Simulation summary

| Formula | Case | Theory | Remark | Result |
|---|---|---|---|---|
| rocksalt CaO with 1 Ca replaced by Ba in a supercell of 16 formula units | stress-free, space group Im-3m | GGA-PBEsol | not checked against measurements | wavenumber of the lowest-lying optic mode at the Brillouin-zone centre (32-atom cell, no LO–TO splitting) 106 cm⁻¹; maximum zone-center optical frequency ω_max for the 32-atom cell excluding LO-TO splitting 524 cm⁻¹ |
| rutile TiO2 with 4 Ti replaced by V, plus 1 Ti vacancy, per 12 formula units | lowest-energy config. found, stress σ = 0, s.g. P1 | GGA-PBEsol | not checked against measurements | wavenumber of the lowest-lying optic mode at the Brillouin-zone centre (35-atom cell, no LO–TO splitting) 64 cm⁻¹; maximum zone-center optical frequency ω_max for the 35-atom cell excluding LO-TO splitting 968 cm⁻¹ |
| KNbO3 perovskite | coherently strained (111) film, biaxial ε∥ = -2%, R3m symmetry | GGA-PBEsol | not checked against measurements | wavenumber of the lowest-lying optic mode at the Brillouin-zone centre (20-atom cell, no LO–TO splitting) 107 cm⁻¹; maximum zone-center optical frequency ω_max for the 20-atom cell excluding LO-TO splitting 914 cm⁻¹ |
| rutile TiO2 supercell (16 formula units) with 1 Ce substituting for Ti | Cm structure under zero stress | GGA-PBEsol | not checked against measurements; the rutile cell can't hold a distortion that may lower it; its symmetry isn't settled | wavenumber of the lowest-lying optic mode at the Brillouin-zone centre (48-atom cell, no LO–TO splitting) 9 cm⁻¹; maximum zone-center optical frequency ω_max for the 48-atom cell excluding LO-TO splitting 797 cm⁻¹ |
| anatase TiO2 with 1 La for Ti and 1 Sb for Ti in 16 formula units | lowest arrangement found, stress-free, space group P1 | GGA-PBEsol | not checked against measurements; functionals give different space groups | wavenumber of the lowest-lying optic mode at the Brillouin-zone centre (48-atom cell, no LO–TO splitting) 50 cm⁻¹; maximum zone-center optical frequency ω_max for the 48-atom cell excluding LO-TO splitting 903 cm⁻¹ |